| crystal | symmetry | system | method | remark | result |
|---|---|---|---|---|---|
| GeSi₂N₄ | Pm, #6 | tin substituting for silicon (SnSi) (site 4 of 4), on 1 of 8 sublattice sites | GGA-PBE | - | cell parameter a 7.931 angstrom; b 3.029 angstrom; unit-cell parameter c 7.890 angstrom; average distance from the dopant site to its 4 nearest neighbors 2.000 angstrom; relative change in volume per atom 4.179 % |
| L10 AuCu(110) | - | 6.0 Å thick layer | WC | doubtful | electronic density of states near the Fermi level (within about 0.2 eV) 0.394 states/eV per atom |
| ordered Sc₀.₈₇₅Al₀.₁₂₅N | Cmmm, #65 | hafnium substituting for scandium (HfSc) (site 3 of 3), on 1 of 14 sublattice sites | DFT-LDA | doubtful | energy of substitution -0.62 eV |
| CaFe₂P₂ | I4/mmm, #139 | - | GGA-PBE | - | enthalpy of formation -0.86 eV/atom |
| TaNbCN | Pmm2, #25 | oxygen substituting for nitrogen (ON), x_O = 25% | r²SCAN | - | electronic density of states near the Fermi level (within about 0.4 eV) 0.431 states/eV per atom |
| ZrMoSeTe₃ | Pm, #6 | - | GGA-PBEsol | - | electronic density of states near the Fermi level (within about 0.4 eV) 0.418 states/eV per atom |
| Ba₂WTeO₈ | I4̄, #82 | - | MACE-MPA-0 (machine-learned potential) | - | bulk modulus 58 GPa |
| TiMoN₂ | P3m1, #156 | oxygen substituting for nitrogen (ON) (site 2 of 4), x_O = 25% | GGA-PBE | doubtful: the average over energy may be far from the value at the Fermi level itself, and can even change the other way | electronic density of states near the Fermi level (within about 0.4 eV) 0.517 states/eV per atom |
| ordered Ge₀.₅Si₀.₅O₂(001) | P2/c, #13 | 4.7 Å thick layer | HSE06@PBE | - | conduction band minimum below the vacuum level 3.21 eV |
| GaAl₂AsSb₂ | Cm, #8 | neutral gallium on the arsenic site (GaAs), relative to the pure elements, supercell of 30 atoms | r²SCAN | doubtful | energy of formation 2.32 eV |
| Zr₄SiN₃ | P2/m, #10 | - | r²SCAN | - | cell parameter a 5.780 angstrom; b 3.194 angstrom; unit-cell parameter c 6.134 angstrom; calculated density 6.399 g/cm3; average nearest-neighbour interatomic distance 2.303 angstrom; mean Si–neighbor distance (6 nearest neighbors) 2.630 angstrom |
| GaAl₂PAs₂(010) | Imm2, #44 | 18.0 Å thick layer | AM05 | - | IP 5.13 eV |
| TaNbO₅(100) | Pmn2₁, #31 | 9.6 Å thick layer | GGA-PBE | - | average nearest-neighbour interatomic distance 1.881 angstrom; film thickness t from the outermost nuclear positions 8.698 angstrom; min. internuclear distance 1.786 angstrom |
| C11b Hf₂Cu | - | zirconium substituting for hafnium (ZrHf), 10% Zr doping, -0.8% biaxial strain in the (001) plane | GGA-PBEsol | - | electronic density of states near the Fermi level (within about 0.4 eV) 0.605 states/eV per atom |
| BaMg2Zn2Si3 | P-4m2 | neutral Si vacancy (5-fold site), 32-atom cell, from the pure elements | r²SCAN | doubtful: it includes the strain energy of another functional's geometry | energy of formation 1.42 eV |
| CsInI₂(101̄0) | P3̄m1, #164 | 4.5 Å thick layer | GGA-PBEsol | doubtful: it includes the strain energy of another functional's geometry | specific surface energy 0.11 J m-2 |
| Cs₂TiPCl(112̄0) | P6̄m2, #187 | 8.5 Å thick layer | r²SCAN | doubtful: it includes the strain energy of another functional's geometry | specific surface energy -0.04 J m-2 |
| ordered Zr₀.₅Ti₀.₅Si₂ | C2/m, #12 | - | GGA-PBEsol | - | average volume per atom 15.2 Å³/atom |
| ordered Na₀.₇₅Li₀.₂₅I | P4̄3m, #215 | - | HSE06@PBE | - | calculated maximum gap around the Fermi energy 4.814 eV; calculated highest occupied to lowest unoccupied eigenvalue gap 4.814 eV |
| SiO₂ | I4₁/amd, #141 | boron substituting for silicon (BSi), on 1 of 10 sublattice sites | SevenNet-0+D3(BJ) (machine-learned potential) | - | energy of substitution 4.00 eV |
| HfTiN₂O | Cc, #9 | - | GGA-PBE | - | conduction-band effective mass 1.63 mₑ |
| rhombohedral Bi₂Se₃ | R3̄m, #166 | 2D form, 1 ML | PBE+D3(BJ) | - | IP 5.94 eV |
| Be2GaTi3 | P-3m1 | (10-10) surface, 14.6 Å film | GGA-PBEsol | - | average nearest-neighbour interatomic distance 2.460 angstrom; film thickness t from the outermost nuclear positions 13.36 angstrom; min. internuclear distance 2.330 angstrom |
| NbWS₃Se | C2/m, #12 | 2D form, 2-layer stack | vdW-DF2 | - | calculated energy band gap 0.00 eV |